Simulation summary

Calculations on a Mo-for-La substitution in hexagonal lanthanum oxide in P3̄m1 with r²SCAN with HSE06 band edges yield a spectral width of the emission at T = 300 K (e⁻ capture, initial q = +3) of 0.71 eV. Calculations on a S-site vacancy in GaMg₂AgS₄ in I4̄2m with r²SCAN with HSE06 band edges yield a trap level E_t − E_v (2+/0) of 1.23 eV, a trap depth E_c − E_t (2+/0) of 2.04 eV, a trap level E_t − E_v (0/−) of 3.06 eV and a trap depth E_c − E_t (0/−) of 0.21 eV. With r2SCAN, we obtain for a (210)-oriented CrNbP surface in Pnma (top layer P, then Nb) a perpendicular relaxation of the outermost phosphorus atoms away from the slab's central plane of 0.00 Å. With r²SCAN with HSE06 band edges, we obtain for H at an interstitial site in Be₃ZnSe₄ in P4̄3m (in the growth regime where the defect forms most readily) a formation energy with the Fermi level at midgap of 2.23 eV. Calculations on interstitial Se in Ga2SiSe in I-42d (in the growth that favours it most) with r²SCAN with HSE06 band edges (remark: further charges may be stable) yield a formation energy with the Fermi level at midgap of 2.92 eV. Calculations on Mg2In2Te5 in P-3m1 with HSE06 yield a calculated electronic band gap of a single layer of 1.40 eV. Calculations on a substitutionally disordered alloy of Zr₀.₇₅Lu₀.₂₅Ge₂ in Cmcm with r2SCAN yield a formation energy per atom of -0.6 eV/atom. With r²SCAN+rVV10 with HSE06 band edges, we obtain for a Tm-for-Au substitution in AuK₂P in Cmcm (in the growth regime where the defect forms most readily) a defect formation energy at the valence band maximum (q = +2) of 1.72 eV, a defect formation energy at the valence band maximum (q = +1) of 1.86 eV, a defect formation energy at the valence band maximum (q = 0) of 2.70 eV and a defect formation energy at the valence band maximum (q = -1) of 4.52 eV. Calculations on O vacancy in Ca2HfZrO6 in P21/c (site 4e at 0.35 0.04 0.25, in the growth that favours it most) with r²SCAN with HSE06 band edges (remark: further charges may be stable) yield a formation energy with the Fermi level at midgap of -0.77 eV. With r²SCAN+rVV10, we obtain for a (100)-oriented ZnCd₇Te₈ surface in F4̄3m (top layer half a plane of Cd, then 4 Te, from the bulk band edges) an electron affinity (EA) of 4.1 eV. With r²SCAN+U, we obtain for a (112̄0)-oriented Nb₃TiO₆ surface in R3̄ (top layer O, then O (out of NbO₂), NbO (out of NbO₂) and NbO) a mean in-plane tensile surface stress of -0.4 N/m. With r2SCAN, we obtain for paired Ag-on-In and In-on-Ag antisites in L21 InAg₂Y (charge: 0) a formation energy of a close antisite pair of 0.81 eV. Calculations on a (001)-oriented FeSeS surface in Pmn2₁ (top layer Se, then Fe, from the bulk band edges) with r2SCAN yield an electron affinity (EA) of 4.7 eV. Calculations on a (001)-oriented Y₃C surface in Immm (top layer Y, then YC) with r²SCAN+rVV10 yield a perpendicular relaxation of the outermost yttrium atoms away from the slab's central plane of -0.08 Å. Calculations on a Cs-site vacancy in ZnErCsSe₃ in Cmcm with HSE06 (remark: further charges may be stable; 4f levels left out) yield a trap level E_t − E_v (0/−) of 0.07 eV and a trap depth E_c − E_t (0/−) of 2.98 eV. With r²SCAN with HSE06 band edges, we obtain for a Si-for-Sb substitution in lithium orthoantimonate in P2/c (in the growth regime where the defect forms most readily) a formation energy with the Fermi level at midgap of 1.57 eV.